Calculated properties

formula  symmetry  method  result
rhombohedral Zn₅I₂O₁₂  R3̄  DFT-HSE06  theoretical minimum vertical gap between the valence and conduction bands 3.32 eV; theoretical band gap with SOC 3.28 eV
triclinic Na₂₃Nb₈O₃₂  P1  DFT-r2SCAN  bulk elastic modulus 69 GPa
orthorhombic Nb₃N  Pnma  DFT-r2SCAN  magnetic moment 0.0 μB per atom
ErCuO2  I41/amd  DFT-HSE06  calculated density 8.45 g/cm^3; energy above the convex hull of competing phases 172 meV per atom
Cs2CaCdCl6  Fm-3m  r²SCAN+rVV10  calculated density 3.54 g/cm^3; energy above the convex hull of competing phases 0 meV per atom; cohesive energy Ec 3.57 eV per atom
monoclinic Nb₁₁VB₂₃H(1 0 2̄)  Cm  DFT-r2SCAN  surface energy γ 2.0 J m⁻²
triclinic LiScHf₄Zr₁₅O₃₉(0 0 1)  P1  DFT-r2SCAN  surface energy γ 1.3 J m⁻²
orthorhombic Ni₇AlP  Pmmm  DFT-r2SCAN  formation energy from the elements -0.4 eV per atom